Calculated properties

Calculations on FeCo (Cmmm) with DFT (PBE) yield a density of electronic states g(E) within roughly 0.2 eV on either side of the Fermi level of 0.857 states/eV per atom, a mean Fermi speed of 3.610 10⁵ m/s, a spin polarization around the Fermi energy of -64.49 % and a maximum atom-resolved spin moment of 2.612 μB. In the lab, Fe0.5Co0.5 (alloy) shows an ordered moment of 2.9 μB (for Fe, neutron diffraction). With PBE+D3(BJ), we obtain for a sheet of CoSe (P4/nmm) (3 layers) (remark: doubtful: the average over energy may be far from the value at the Fermi level itself, and can even change the other way) a density of electronic states g(E) within roughly 0.2 eV on either side of the Fermi level of 1.167 states/eV per atom. Calculations on a (11-20)-oriented slab of zirconium tungsten carbide (ZrWC2) (slab thickness of about 9 Å, indexed in the ordered cell, W atoms nearest the surface replaced with Mo) with PW91 yield a density of electronic states g(E) within roughly 0.2 eV on either side of the Fermi level of 0.581 states/eV per atom. Calculations on zinc blende gallium bismide with r²SCAN+rVV10 yield a density of electronic states g(E) within roughly 0.2 eV on either side of the Fermi level of 0.064 states/eV per atom. With DFT (PBEsol), we obtain for the bcc metallic lithium(110) surface (4.9-Å-thick slab) a density of electronic states g(E) within roughly 0.2 eV on either side of the Fermi level of 0.513 states/eV per atom. With DFT (PBE), we obtain for a (010)-oriented slab of platinum nickel silicide (PtNiSi2) (slab thickness of about 12 Å, indexed in the ordered cell, Pt atoms nearest the surface replaced with Pd) a density of electronic states g(E) within roughly 0.2 eV on either side of the Fermi level of 0.482 states/eV per atom. Calculations on the (100) surface of PdNiSi2 (P21) (9.0 Å film) with DFT-LDA yield a density of electronic states g(E) within roughly 0.2 eV on either side of the Fermi level of 0.383 states/eV per atom. With DFT (PBE), we obtain for the (010) face of sodium manganese hydride (NaMnH4) (Cmmm) (6.8-Å-thick slab) a density of electronic states g(E) within roughly 0.2 eV on either side of the Fermi level of 0.204 states/eV per atom, a spin polarization around the Fermi energy of -69.99 % and a maximum atom-resolved spin moment of 2.816 μB. With DFT (PBE), we obtain for the (010) face of lanthanum cadmium silicide (La2CdSi) (Amm2) (9.1-Å-thick slab) a density of electronic states g(E) within roughly 0.2 eV on either side of the Fermi level of 1.186 states/eV per atom. Calculations on the Zr3CN(0001) surface (R-3) (21.1-Å-thick slab) with DFT-LDA yield a density of electronic states g(E) within roughly 0.2 eV on either side of the Fermi level of 0.702 states/eV per atom. Calculations on a 2D slab of ZrSnS2Se2 (Pm) (2-layer) with DFT-LDA yield a density of electronic states g(E) within roughly 0.2 eV on either side of the Fermi level of 0.198 states/eV per atom. Calculations on a 2D slab of Mn2P2As3Cl3 (P31m) (layer number N = 1) with DFT (PBEsol) yield a density of electronic states g(E) within roughly 0.2 eV on either side of the Fermi level of 0.278 states/eV per atom, a spin polarization around the Fermi energy of 99.99 % and a maximum atom-resolved spin moment of 3.695 μB. Calculations on the intermetallic RhPtAl2(110) surface (P4/mmm) (8.8-Å-thick slab) with r2SCAN meta-GGA yield a density of electronic states g(E) within roughly 0.2 eV on either side of the Fermi level of 0.310 states/eV per atom. With revPBE, we obtain for the (111) face of Rh (metallic rhodium) (19.7-Å-thick slab) a density of electronic states g(E) within roughly 0.2 eV on either side of the Fermi level of 1.406 states/eV per atom. Calculations on the MnP-type platinum monogermanide(001) surface (15.2-Å-thick slab) with optB88-vdW yield a density of electronic states g(E) within roughly 0.2 eV on either side of the Fermi level of 0.358 states/eV per atom. Calculations on Sr2N (R-3m) with DFT (PBE) yield a density of electronic states g(E) within roughly 0.2 eV on either side of the Fermi level of 0.314 states/eV per atom and a mean Fermi speed of 4.796 10⁵ m/s.